First-principles data

monoclinic hafnium oxide [P21/c], Ir at an interstitial site (Ir_i), charge +2, spin 1/2, about Ci symmetry, nucleus: O with 3 Hf at 2.04 to 2.12 Å, 4.99 Å from the atom with the most spin, mean of 2 alike; r2SCAN on HSE06 geometries (remark: in a test radical the isotropic part was over 25% off the all-electron value); isotropic ¹⁷O hyperfine coupling a: -1.68 MHz; axial ¹⁷O hyperfine coupling b (A∥ = a + 2b): -0.89 MHz